| compound | space group | case | method | remark | result |
|---|---|---|---|---|---|
| SiC | P63mc | Si on C's site at the Si core of the basal 30° Shockley partial, 4H polytype, Burgers vector 1/3⟨1-100⟩, line along ⟨11-20⟩, glide plane (0001), core structure: glide set, with its core atoms paired along the line, one defect per 12.3 Å of line | r²SCAN | not checked against measurements | transition level above the bulk valence band (+1/0, in the bulk) 0.07 eV |
| GaAs (gallium arsenide) | F-43m | As-core undissociated 60° dislocation with Au on the Ga site,, Burgers vector 1/2⟨110⟩, line along ⟨110⟩, glide plane (111), core structure: glide set, with a 5/7 ring and a single period, one defect per 16.0 Å of line | r²SCAN | not checked against measurements | transition level above the bulk valence band (+2/+1, at the core) 0.23 eV; transition level above the bulk valence band (+1/0, at the core) 0.26 eV; transition level above the bulk valence band (0/-2, at the core) 0.68 eV; transition level above the bulk valence band (+1/0, in the bulk) 0.02 eV; transition level above the bulk valence band (0/-1, in the bulk) 0.27 eV; transition level above the bulk valence band (-1/-2, in the bulk) 0.57 eV |